HSE predicts that BaSr3O4 (Pm-3m) has a theoretical band gap E_g of 3.91 eV.
DD-r2SCANH predicts that Nd₂PtO₄ (Cmce) (remark: 4f levels left out) has a theoretical band gap E_g of 2.25 eV.
r²SCAN gives Zr₄NbC₅ (R3̄m) a theoretical band gap E_g of 0.00 eV.
G0W0 with spin-orbit coupling predicts that CdAlBO₄ (I4̄) has a theoretical band gap E_g of 5.97 eV.
r²SCAN gives ScZrNi₂Sn₂ (R3m) a theoretical band gap E_g of 0.00 eV.
GW (G0W0@r2SCAN) gives calcite-type magnesium carbonate a theoretical band gap E_g of 9.16 eV.
HSE predicts that Au₂GaBO₄ (I4̄) has a theoretical band gap E_g of 0.42 eV.
G0W0 with spin-orbit coupling predicts that AgHg2BS4 (Pmn21) has a theoretical band gap E_g of 1.63 eV.
B3LYP gives CaCu₇P₈N₁₆ (I4̄) a theoretical band gap E_g of 0.00 eV.
DD-RSH-CAM with spin-orbit coupling gives CsAsSe₃ (P2₁) a theoretical band gap E_g of 2.47 eV.
HSE gives Bi3CoNb12O36 (P1) a theoretical band gap E_g of 2.77 eV.
r2SCANh predicts that ZnAlAsSe (R3m) has a theoretical band gap E_g of 2.55 eV.
HSE predicts that La₅N₄F (Immm) has a theoretical band gap E_g of 0.00 eV.
r²SCAN predicts that LiIrZn₂ (Fm3̄m) has a theoretical band gap E_g of 0.00 eV.
r²SCAN gives Ca3Ni2Sn3 (Cmcm) a theoretical band gap E_g of 0.00 eV.
HSE predicts that ZnInAsTe (Pmn2₁) has a theoretical band gap E_g of 1.14 eV.